DD-r²SCAN run on monoclinic HfO2, complex of F substituting for O and a vacancy on the O sublattice, on the O site with 4 Hf neighbours at a mean 2.20 Å and the O site with 3 Hf neighbours at a mean 2.08 Å, net spin 0 μB at charge -1 and 1 μB at charge -2 (remark: a lower electronic state was found; the host also self-traps holes; such values missed their lab check) finished: free-to-bound emission linewidth at 0 K (hole capture in charge state -2) = 0.47 eV
HSE06 run on monoclinic ZrO2, complex of the O self-interstitial and the O self-interstitial, in its lowest form at each charge (remark: not checked against measurements) finished: lowest principal value of the force dipole tensor at defect charge q = +2, Fermi level at the top of the valence band (positive when it dilates the crystal) = 4.9 eV, intermediate principal double-force moment of the defect (elastic dipole, positive = expansive), charge +2, Fermi level at the top of the valence band = 13.6 eV, largest principal value of the elastic dipole tensor in charge state +2 with the Fermi level at the VBM (positive for lattice expansion) = 15.9 eV
scalar-relativistic ωB97M-V run on tantalum–osmium neutral-atom pair in isolation, lowest electronic state found, relative to the separate atoms (remark: not checked against measurements; lacks spin-orbit coupling, which matters here) finished: V(r = 1.1 Å) = 159.9 eV, V(r = 1.2 Å) = 94.37 eV, V(r = 1.3 Å) = 54.41 eV, V(r = 1.4 Å) = 29.95 eV, V(r = 1.5 Å) = 15.06 eV, V(r = 1.6 Å) = 6.164 eV
r²SCAN+rVV10 run on hydroxylated bixbyite In2O3(111), with 3.4 bridging OH per nm², after replacing 1.1 OH per nm² by Br, 1.78 nm² cell finished: number of broken back bonds per cell = 0.0
rev-vdW-DF2 run on *RuCl(CO)2 → *Ru(CO)2 + *Cl on RuAl(100) (Al-terminated) finished: r(Ru···Cl) of the scissile bond in the transition structure = 3.25 angstrom, imaginary frequency of the transition state (magnitude, rigid slab) = 74 1/cm, net atomic Bader charges summed over the adsorbate in the transition state = -2.53 e, E_ZPE(TS) − E_ZPE(IS) = -0.01 eV
ωB97X-D3(BJ) run on gas-phase reaction Hf(CH3)2Cp2 + HOSiH2OSiH2OH → Hf(OSiH2OSiH2OH)(CH3)Cp2 + CH4, second reactant: a molecular model of a pair of neighbouring silanols; surface modeled: silica finished: interatomic distance R(Hf-O) of the newly created bond in the first product = 1.98 angstrom, MBO of the newly formed Hf–O bond in product 1 = 0.94, interatomic distance R(H-O) of the newly created bond in the first product = 0.97 angstrom, MBO of the newly formed H–O bond in product 1 = 0.91, Hirshfeld partial charge on the Hf atom of the first product = 0.59 e, new H–C bond length in the second product = 1.10 angstrom
B2GP-PLYP-D3(BJ)//ωB97X-D3(BJ) run on gas-phase dissociative ionization e⁻ + SiH(OEt) → Si(OEt) + H⁺ + 2 e⁻ (remark: not checked against measurements) finished: 0 K thermochemical threshold energy = 16.66 eV
optB88-vdW//rev-vdW-DF2 run on elementary step *C2H6 → 2 *CH3 on the Ru/Si-terminated (110) facet of CsCl-structured RuSi (remark: not checked against measurements) finished: energy change of the surface reaction, each species adsorbed on its own = 0.81 eV